We ran HSE on Er at the Ga position in luzonite Ga0.75Al0.25As (alloy with an ordered atomic arrangement) and found that its d_min(Er–As), q = 0 is 2.72 Å and its off-center displacement of Er (charge state 0) is 0.04 Å.